Simulation summary

- bare Si(100), with buckled dimers (p(2×2)), reacted BCl3 (split into BCl2 (on Si) and Cl (on Si)), coverage 0.85 per nm²: r²SCAN on r²SCAN+rVV10 geometries (remark: other products may be lower) shift of the vacuum level by the adsorbate (relative to the adsorbate-free surface) 0.10 eV
- bare amorphous InGaZnO4, O atom (in CHO2; bonded to C, and to In of the surface) of reacted HCOOH (split into CHO2 (on In and Zn) and H (on O)), coverage 0.86 per nm²: HSE06 ΔSCF on r²SCAN+rVV10 geometries (remark: not checked against measurements; one small patch, and a learned potential made the glass; other products may be lower) core-level O 1s binding-energy shift (relative to O bonded to C in gaseous HCOOH) -0.63 eV